DFT results

K$_2$AgFeF$_6$ (Fm$\bar{3}$m), uniaxially strained by -2% along [111] by PBE+U (remark: not the ground state) => total magnetic moment per atom 0.5 μB per atom